We ran r²SCAN+rVV10 on bismuth iron garnet (Bi3Fe5O12) and found that its enthalpy of formation is -1.58 eV per atom.
We ran r²SCAN on Ga5Sn4Ti15 in Cmcm and found that its enthalpy of formation is -0.44 eV per atom.
When HfRuTe4 in Pnma is calculated with r²SCAN+rVV10, the enthalpy of formation is -0.53 eV per atom.
When ScCo2As in Fm-3m is calculated with r²SCAN, the enthalpy of formation is -0.40 eV per atom.
We ran r²SCAN on Gd2HfNa2O12Si3 in Ibca and found that its enthalpy of formation is -3.19 eV per atom.
When PtRb8Te3 in Pm-3m is calculated with HSE06+D3, the enthalpy of formation is -0.82 eV per atom.
In the lab, NiTe (P63/mmc) shows a formation enthalpy of -39 kJ/mol (298 K). We ran r²SCAN on NiTe in Cmcm and found that its enthalpy of formation is -0.12 eV per atom.
We ran r²SCAN+D4 on As8Sb3Si8 in P-3 and found that its enthalpy of formation is -0.07 eV per atom.
We ran r²SCAN+rVV10 on Ca5Cd3O8 in R-3m and found that its enthalpy of formation is -2.55 eV per atom.
We ran r²SCAN on LiPd2Sc in Fm-3m and found that its enthalpy of formation is -0.72 eV per atom.
We ran r²SCAN on SnV2Br6 in P2221 and found that its enthalpy of formation is -1.07 eV per atom.
When HgN10OP6 in C2/m is calculated with r²SCAN+rVV10, the enthalpy of formation is -0.57 eV per atom.
We ran r²SCANh on Sr23CePoTe7O48 in P1 and found that its enthalpy of formation is -2.54 eV per atom.
When Cu6GeNi in P4/mmm is calculated with HSE06, the enthalpy of formation is 0.03 eV per atom.
We ran r²SCAN on O2Zr5 in C2/c and found that its enthalpy of formation is -1.71 eV per atom.
We ran r²SCAN on Au5MgRa3 in Pmmn and found that its enthalpy of formation is -0.70 eV per atom.
When ordered BeSe0.5S0.5 in P6_3mc is calculated with HSE06, the enthalpy of formation is -1.05 eV per atom.
We ran r²SCAN on Ag6As7Ni16 in Fm-3m and found that its enthalpy of formation is -0.15 eV per atom.
When Cu2KSe4Si in I-42m is calculated with r²SCAN+rVV10, the enthalpy of formation is -0.55 eV per atom.
When CsCu12Ni8Te4 in P4/mmm is calculated with r²SCAN+rVV10, the enthalpy of formation is -0.10 eV per atom.
We ran r²SCAN on O7Pt2Tl2 pyrochlore and found that its enthalpy of formation is -0.85 eV per atom.
When Ba12O20Sr in R-3 is calculated with r²SCAN, the enthalpy of formation is -2.29 eV per atom.
When C2Pd2Ti3 in R-3m is calculated with r²SCAN, the enthalpy of formation is -0.81 eV per atom.
When Nb8O21Pb in P2/c is calculated with r²SCAN, the enthalpy of formation is -2.80 eV per atom.
We ran r²SCAN on Al2In2N3Ti6 in R-3m and found that its enthalpy of formation is -1.14 eV per atom.
When Hf3Pb2Ru2 in I4/mmm is calculated with r²SCAN, the enthalpy of formation is -0.41 eV per atom.
We ran r²SCAN on CsPtGa4Si2 in P4/mmm and found that its enthalpy of formation is -0.22 eV per atom.
We ran r²SCAN on NbO10V3 in Pmn2_1 and found that its enthalpy of formation is -2.56 eV per atom.
When FeGa in Pnma is calculated with r²SCAN, the enthalpy of formation is -0.03 eV per atom.
We ran HSE06 on BiMg8O40RhSn14 in P1 and found that its enthalpy of formation is -1.83 eV per atom.
We ran r²SCAN on O7SnZr3 in Pmmn and found that its enthalpy of formation is -3.26 eV per atom.
When Mo3Si5Zn in I4mm is calculated with r²SCAN, the enthalpy of formation is -0.27 eV per atom.